First-principles data

| Crystal | Symmetry | Case | Method | Remark | Result |
|---|---|---|---|---|---|
| rutile GeO2 (P42/mnm) doped with Cl on 1.04% of the O sites (7.5×10²⁰ cm⁻³) | - | periodic charge-neutral doping, pristine r2SCAN lattice constants, SOC not included | DFT-r2SCAN | not checked against measurements | number of free electrons per dopant 1 |
| dissociation of cod* into cyclo[CH2CH2CHCHCH2CHCHCH]* and H* on Ir(100) | - | cod: 1,5-cyclooctadiene | RPBE//rev-vdW-DF2 | - | activation barrier from the adsorbed reactant 0.43 eV; energy of the transition state relative to the gas-phase reactant -0.39 eV |
| monoclinic Ga2O3 | - | substitutional Ca impurity at the Ga site adjacent to a substitutional Li impurity at the Ga site, charge -2, spin 1/2, on the Ga site with 4 O at a mean 1.84 Å and the Ga site with 6 O at a mean 2.00 Å, about C1 symmetry, nucleus: Ga with 4 O at 1.78 to 1.89 Å, 3.01 Å from the atom with the most spin | PBEsol on HSE06 geometries | the isotropic part lacks core polarization | isotropic ⁶⁹Ga hyperfine coupling a -23.0 MHz; axial ⁶⁹Ga hyperfine coupling b (A∥ = a + 2b) 0.65 MHz |
| GaN(0001) with F at three quarters of a monolayer relative to top Ga, after HF adsorption of 1.9 per nm² | - | reaction HF(g) → HF(surface, split or whole), periodic surface cell, 1.05 nm² in area | RPBE//r2SCAN+rVV10 | not checked against measurements; a rebuilt layer, which a real surface needn't reach; the polar slab has an unscreened field | mean reaction energy (from zero up to this coverage) -0.91 eV; mean reaction energy (from 1.0 per nm² up to this coverage) -1.36 eV |
| one Si atom on free-standing monolayer h-BN with a four-atom hole (one B and its three neighbours) | - | - | rev-vdW-DF2 on r2SCAN+rVV10 geometries | r2SCAN+rVV10 missed the one such barrier measured; bonds of the sheet break open; partly strain, at r2SCAN+rVV10's lattice constant | energy relative to the free atom (at the transition state for passing through) -1.10 eV; energy relative to an adatom on the pristine sheet (at the transition state for passing through) -0.33 eV |
| MoO2Cl2/TiC(100), clean surface | - | intact molecule, surface coverage 0.82 nm^-2 | vdW-DF2 | - | shortest bond from adsorbate Mo to surface C 1.90 Å |
| HCOO adsorbed on Ru(10-15) precovered with 2,4-dimethylpentadienyl at 1.2 per nm² | - | 1.69 nm² cell, dmpd: 2,4-dimethylpentadienyl | r2SCAN+rVV10//rev-vdW-DF2 | the same calculation in rev-vdW-DF2 missed its lab check on clean surfaces; the clean surface's cell may differ in width | change in adsorption energy from the clean surface (positive if weaker) 0.14 eV |
| non-crystalline In–Ga–Zn oxide with [In]:[Ga]:[Zn] = 1:4:1 | - | O atom (bonded to 3 Ga; 2.87 Å from the defect) at an O vacancy (charge 0; the missing O was bonded to 3 Ga; nearest metals Ga at 1.4 Å, Ga at 1.7 Å, Ga at 2.0 Å, Ga at 3.3 Å and Ga at 3.7 Å) | LAK on r2SCAN geometries | such values missed their lab check; a learned potential made the glass; includes a lasting rearrangement of the glass | quadrupole coupling C_Q of ¹⁷O 5.22 MHz |
| cyclo[CCHCH(O)CHCH]* + * → cyclo[CCCHCH(O)CH]* + H* over Rh(100) | - | - | optB88-vdW//rev-vdW-DF2 | not checked against measurements | reaction energy (each species adsorbed separately) 0.16 eV |
| Mn-doped rocksalt ZnO with 16.7% of the cation sites substituted | - | zero external stress, random alloy modelled by one Zn40Mn8O48 SQS | DFT (LDA) | not checked against measurements | lattice constant a 4.237 Å |
| monoclinic HfO2(-111) hydroxylated to 2.3 terminal OH/nm² and 2.3 bridging OH/nm² | - | reaction O-H* + TiF4 → O-TiF3* + HF (first ligand exchange), simulation box cross-sectional area: 1.31 nm2 | transition-state theory on RPBE//r2SCAN+rVV10 | r2SCAN+rVV10 missed its lab check on barriers | log10 of the rate constant of crossing the barrier in s⁻¹ (from the adsorbed state, 100 °C) 1.7; log10 of the rate constant of crossing the barrier in s⁻¹ (from the adsorbed state, 200 °C) 4.1; log10 of the rate constant of crossing the barrier in s⁻¹ (from the adsorbed state, 300 °C) 5.7; log10 of the rate constant of crossing the barrier in s⁻¹ (from the adsorbed state, 400 °C) 6.7 |
| a-GaZnO (Ga:Zn = 5:1) | - | O atom (bonded to 3 Ga and 1 Zn; 3.43 Å from the defect) at interstitial H (charge +1; as a hydroxyl; nearest metals Ga at 2.3 Å, Zn at 2.4 Å, Zn at 2.8 Å, Ga at 3.0 Å and Ga at 3.3 Å) | DFT-r2SCAN | not checked against measurements; a learned potential made the glass; without the cell's charged background, about 0.2 eV higher per unit of positive charge; with the core hole its sign may differ | initial-state O 1s binding-energy shift (relative to its element's mean in the defect-free film) 0.33 eV; initial-state O 1s binding-energy shift (relative to the same atom without the defect) 0.07 eV |
| amorphous In-Zn oxide (In:Zn = 1:1) | - | H atom (of a hydroxyl; nearest O at 1.002 and 1.64 Å; its O has Zn at 2.08 Å (which has 4 O), In at 2.25 Å (5 O), In at 2.39 Å (6 O)) at interstitial H (charge -1; as a hydroxyl; nearest metals In at 2.6 Å, Zn at 2.6 Å, In at 2.6 Å, In at 2.9 Å and Zn at 2.9 Å) | HSE06 on r2SCAN geometries | such values missed their lab check, which had only other elements; a learned potential made the glass; metals trap two of the electrons, and in HSE06 such forms are almost never as stable as charge +1; includes a lasting rearrangement of the glass | quadrupole coupling C_Q of ²H 0.187 MHz; field-gradient asymmetry η 0.02 |
| corundum (Al2O3) | - | substitutional Ca impurity at the Al site adjacent to an O vacancy defect, most stable geometry for each charge state | DFT-HSE06 | not checked against measurements | lowest principal value of the elastic dipole (positive if it expands the crystal) (charge -1, Fermi level at the valence band top) 5.7 eV; middle principal value of the elastic dipole (positive if it expands the crystal) (charge -1, Fermi level at the valence band top) 20.6 eV; highest principal value of the elastic dipole (positive if it expands the crystal) (charge -1, Fermi level at the valence band top) 21.4 eV |
| Cu | Fm-3m, #225 | random distribution of Ti on the Cu sublattice, concentration of 5.8 per 100 host sites | DFT-PBEsol | - | density 8.97 g/cm³; volume change from the perfect crystal with as many sites (uncertain by 0.5 points or more) 2.9 % |
| Si | - | substitutional Au atom adjacent to a substitutional Se atom, charge 0, spin 1/2, about Cs symmetry, nucleus: Si with 3 Si at 2.32 to 2.33 Å and 1 Au at 2.35 Å, 2.35 Å from the atom with the most spin | DFT-HSE06 | sensitive to the k-mesh; the isotropic part lacks core polarization | isotropic ²⁹Si hyperfine coupling a 23.0 MHz; axial ²⁹Si hyperfine coupling b (A∥ = a + 2b) 0.65 MHz |
| H atom transfer from adsorbed CH3C(CH2)NC(CH3)NCH(CH2)CH2 to the Al-terminated NiAl(100) surface, leaving CH2CH(CH2)NC(CH3)NC(CH2)CH2* | - | - | optB88-vdW//rev-vdW-DF2 | the same calculation in rev-vdW-DF2 missed its lab check | activation barrier from the adsorbed reactant 0.69 eV |
| α-cristobalite SiO2(101) with 4.9 single silanols per nm² | - | reaction O-Cu(hfac)* + H2O → O-Cu(OH)* + Hhfac (co-reactant's ligand exchange; following O-H* + Cu(hfac)2 → O-Cu(hfac)* + Hhfac; the grafted Cu is bonded to one O of the surface), 1.63 nm² cell | transition-state theory on RPBE//r2SCAN+rVV10 | r2SCAN+rVV10 missed its lab check on barriers; a higher saddle may lie on the way | log10 of the rate constant of crossing the barrier in s⁻¹ (from the adsorbed state, 300 °C) 2.6; log10 of the rate constant of crossing the barrier in s⁻¹ (from the adsorbed state, 400 °C) 4.2 |
| decomposition of WOCl4* to WCl4* + O* over silicon-terminated tetragonal WSi2(112) with preadsorbed chlorine (6.4 atoms/nm²) | - | slab area 1.24 × 10⁻¹⁴ cm² per cell | RPBE//rev-vdW-DF2 | the layer has a lower arrangement that the search missed; the saddle has no imaginary mode on a rigid slab; the surface itself rearranges; the layer rearranges into a higher form than its reference, and a lower one may exist; may include a further rebuilding of the surface; DFT didn't follow the whole path; the saddle is mainly another motion than the bond's breaking | energy of the transition state relative to the gas-phase reactant 3.45 eV |
| wurtzite Al0.75Sc0.25N carrying Hf on the cation sublattice at 2.08% site occupancy and C on the anion sublattice at 2.08% site occupancy | - | zero stress, single Al35Sc12HfCN47 SQS, homogeneous polarization switching via the nonpolar h-BN-like phase | DFT-PBEsol | not checked against measurements | switching barrier 77.9 meV per formula unit; energy of the reversed state relative to the start, with the dopants left in place 1.5 meV per formula unit; spontaneous polarization (half the charge switched along c) 112.3 μC/cm² |
| InAlP2 (P-4m2) with Se on 6.25% of the P sites (1.4×10²¹ cm⁻³) | - | ordered alloy, periodic array of neutral dopants, at the undoped r2SCAN lattice, no spin-orbit coupling | LAK on r2SCAN geometries | the same calculation in HSE06 missed its lab check; the sampled k-points may miss some valleys | Fermi level above the valence band edge 2.698 eV; optical effective mass of the electrons 0.481 m_e; unscreened plasma energy 1.97 eV |
| atomic I coadsorbed with a pre-existing O adlayer (11.7 atoms nm⁻²) on Si-terminated NbSi2(10-12) | - | slab area 1.53 × 10⁻¹⁴ cm² per cell | rev-vdW-DF2 | the surface itself rearranges; the layer rearranges into a higher form than its reference, and a lower one may exist; the layer has a lower arrangement that the search missed; may include a further rebuilding of the surface | shortest bond from adsorbate I to surface Si 2.69 Å; shortest bond from adsorbate I to surface Nb 3.03 Å |
| rutile TiO2 | P42/mnm, #136 | substitutional Co impurity at the Ti site, charge +2, spin 3/2, about Cs symmetry, nucleus: O with 3 Ti at 1.93 to 2.01 Å, 2.78 Å from the atom with the most spin | DFT-HSE06 | a lower, rearranged state exists | net p spin on the atom (in its PAW sphere) 0.036 electrons |
| amorphous In-Ga oxide (In:Ga = 2:1) | - | random atom, defect-free | LAK ΔSCF on r2SCAN geometries | not checked against measurements; a learned potential made the glass | core-level Ga 2p binding-energy shift (relative to its element's mean in the defect-free film, mean over 16 sites) 0.01 eV; core-level Ga 2p binding-energy shift (relative to its element's mean in the defect-free film, lowest of 16 sites) -0.67 eV; core-level Ga 2p binding-energy shift (relative to its element's mean in the defect-free film, highest of 16 sites) 0.48 eV; scatter (1σ) of the core-level Ga 2p binding-energy shift (over 16 sites) 0.28 eV; core-level Ga 2p binding-energy shift (relative to its element's mean in the defect-free film, mean over the 7 sites where it's bonded to 4 O) 0.07 eV; core-level Ga 2p binding-energy shift (relative to its element's mean in the defect-free film, mean over the 8 sites where it's bonded to 5 O) 0.04 eV |
| β-Si3N4(0001) surface with 6.0 NH2/nm² and 6.0 NH/nm² | - | reaction N-H* + Mg(EtCp)2 → N-Mg(EtCp)* + EtCpH (first ligand exchange), simulation box cross-sectional area: 1.50 nm2 | r2SCAN+rVV10 | - | length of the new Mg-N bond in the product 2.01 Å |
| OH-terminated bixbyite In2O3(111) with a bridging OH density of 3.4 nm⁻² | - | surface In atom (bonded to 5 O, and to N of the adsorbate; 1.3 Å below the adsorbate-free surface's top heavy atom) beside the adsorbed product of the step O-H* + SiH2(NEt2)2 → O-SiH2(NEt2)* + HNEt2, adsorbed at a surface density of 0.56 × 10¹⁴ per cm² | r2SCAN+rVV10 | the product may have lower forms | shortest bond length In-O 2.12 Å; longest bond length In-O 2.31 Å; bond length In-N (to the adsorbate) 2.47 Å |
| hydroxylated hexagonal La2O3(0001) surface at a coverage of 10.0 OH nm⁻² | - | Cl atom (bonded to 2 La of the surface; accepting 2 H bonds from O) of reacted HCl (split into Cl (on La) and H (on O)), adsorbed at a surface density of 0.83 × 10¹⁴ per cm² | r2SCAN ΔSCF on r2SCAN+rVV10 geometries | not checked against measurements; one of several forms of this termination; the surface is metastable, as it has a lower form; other products may be lower | initial-state part of the Cl 2p3/2 shift (relative to Cl bonded to H in gaseous HCl) -3.09 eV |
| hydrogen-terminated germanium (111) with one Ge-H bond per top-layer atom | - | etch step (*Ge)SiBr3 + HCl(g) → *GeH + SiBr3Cl(g) (HCl breaking the last Si-Ge back bond), simulation box with 1.25 nm² in-plane area | r2SCAN+rVV10 | its k-points omit Γ, so the gap may be too wide | lowest unoccupied level of the slab (after the step, with any gaseous product gone, relative to vacuum) -3.20 eV |
| CH2NH2* dissociation into CH2* and NH2* on Pt(111) | - | - | r2SCAN+rVV10//rev-vdW-DF2 | the same calculation in rev-vdW-DF2 missed its lab check | activation barrier from the adsorbed reactant 1.98 eV |
| a-GaZnO (Ga:Zn = 1:5) | - | O atom (bonded to 1 Ga and 2 Zn; 3.53 Å from the defect) at an O vacancy holding one H (charge +1; as H on metal; the missing O was bonded to 2 Ga and 1 Zn; nearest metals Ga at 1.9 Å, Ga at 2.0 Å, Zn at 2.6 Å, Zn at 3.0 Å and Zn at 3.4 Å) | LAK on r2SCAN geometries | such values missed their lab check; a learned potential made the glass | quadrupole coupling C_Q of ¹⁷O 5.15 MHz |
| Cl-modified Mo(110) (4.8 Cl nm⁻² added to the bare surface) | - | recoil ejection of Mo from the surface, one trajectory following a 9.989 eV push of Mo directly away from the surface along its normal, 10 Mo-Mo and 2 Mo-Cl bonds holding it, 1.82 Å beneath the uppermost atom, 0.84 nm² cell at 0 K | r2SCAN molecular dynamics | - | magnetic moment within the Mo's atomic spheres (at 143.76 fs) 4.46 μB; magnetic moment within the Mo's atomic spheres (at 192.88 fs) 4.52 μB; magnetic moment within the Mo's atomic spheres (at 255.4 fs) 4.55 μB |
| W(110)-(2×1) with 0.5 ML of O in threefold hollow sites | - | surface W atom (bonded to O and 10 W, and to S of the adsorbate; 1.1 Å below the adsorbate-free surface's top heavy atom) beside the adsorbed product of the step H2S → SH* + H* (H2S dissociates at a bond to H), adsorbed at a surface density of 0.88 × 10¹⁴ per cm² | RPBE ΔSCF on r2SCAN+rVV10 geometries | its lab check passed, but had no case like this; the product may have lower forms | core-level W 4f7/2 binding energy (from the Fermi level, calibrated to one measured line) 31.55 eV; core-level W 4f7/2 binding-energy shift (relative to the substrate's own line) 0.16 eV |